Within r2SCAN meta-GGA, orthorhombic Ir2CoPtAl4 in Cmmm, No. 65 is found to have a density of states N(E) averaged over approximately E_F ± 0.2 eV of 0.211 states/eV per atom, a degree of spin polarisation around E_F of 41.61 % and a largest local spin magnetic moment μ_spin of 1.242 μB.

Within DFT (PBE), LiLaAg2 in P4/mmm (+1.6% uniaxial strain along [110], other dimensions held) is found to have a density of states N(E) averaged over approximately E_F ± 0.2 eV of 0.695 states/eV per atom, an average Fermi velocity of 4.974 10⁵ m/s, a strain energy of 0.885 meV atom⁻¹ and a uniaxial stress (tension positive) of 0.794 GPa.

Within DFT (PBE), rhombohedral HfTaC2 in R-3m, No. 166 (+2.4% [1-100] uniaxial strain, lateral dimensions fixed) is found to have a density of states N(E) averaged over approximately E_F ± 0.2 eV of 0.285 states/eV per atom, an average Fermi velocity of 7.254 10⁵ m/s and a uniaxial stress (tension positive) of 12.25 GPa.

Ta2Ru3Co3 in Pmmm was studied in DFT (PBEsol), where its density of states N(E) averaged over approximately E_F ± 0.2 eV equals 1.104 states/eV per atom.

tetragonal SnPbGe2 in P-4m2, No. 115 (-1.5% (110) biaxial strain) was studied in DFT (PBEsol) (remark: doubtful), where its density of states N(E) averaged over approximately E_F ± 0.2 eV equals 0.101 states/eV per atom.

Within revPBE, hexagonal Pt6GeSi2 in P-6, No. 174 is found to have a density of states N(E) averaged over approximately E_F ± 0.2 eV of 0.202 states/eV per atom.

Within BLYP, tetragonal Ti2CoCu in P4/mmm, No. 123 ([100]–[001] shear strain: +6.75%) is found to have a density of states N(E) averaged over approximately E_F ± 0.2 eV of 1.280 states/eV per atom.

hcp Ru (under 2 GPa) was studied in WC, where its density of states N(E) averaged over approximately E_F ± 0.2 eV equals 0.793 states/eV per atom and its average Fermi velocity equals 6.585 10⁵ m/s.